DFT results

Compound; Symmetry; Theory; Result
CaLa₂P; R3̄m; r2SCAN+rVV10; "shortest La–P distance 2.91 Å; shortest Ca–La distance 4.02 Å"
cobalt(II) metavanadate (CoV₂O₆); Amm2; r2SCAN+U; "shortest V–O distance 1.57 Å; shortest Co–O distance 1.96 Å"
Ba₂NiZrS₅; Cmc2₁; r2SCAN+rVV10; "shortest Ni–S distance 2.25 Å; shortest Zr–S distance 2.48 Å; shortest Ba–S distance 3.03 Å"
Cd₂SiAs₄; Pnma; r2SCAN; "shortest Si–As distance 2.35 Å; shortest Cd–As distance 2.69 Å"
Sr₂PdP₂; C2/m; r2SCAN; "minimum P–P interatomic distance 2.23 Å; shortest Pd–P distance 2.37 Å; shortest Sr–P distance 3.09 Å"
Ba₂CdBi₂; Ibam; r2SCAN+rVV10; "shortest Cd–Bi distance 2.99 Å; shortest Ba–Cd distance 3.48 Å"
Sr₃IO₇; Cm; r2SCAN; "shortest I–O distance 1.89 Å; shortest Sr–O distance 2.34 Å"
Ce₂I₃Cl₂; C2/m; r2SCAN+U; "shortest Ce–Cl distance 2.91 Å; shortest Ce–I distance 3.30 Å"
Rb2AgPbF6; I4/m; r2SCAN; "shortest Ag–F distance 2.28 Å; shortest Pb–F distance 2.30 Å; shortest Rb–F distance 2.93 Å"
ZnScGaO₄; Imma; r2SCAN; "shortest Zn–O distance 1.97 Å; shortest Ga–O distance 2.00 Å; shortest Sc–O distance 2.08 Å"
Ra₂AcRuO₆; R3̄; r2SCAN; "shortest Ru–O distance 1.97 Å; shortest Ac–O distance 2.43 Å; shortest Ra–O distance 2.94 Å"
K₃Sc(IO₃)₆; P1̄; r2SCAN; "shortest I–O distance 1.79 Å; shortest Sc–O distance 2.07 Å; shortest K–O distance 2.69 Å"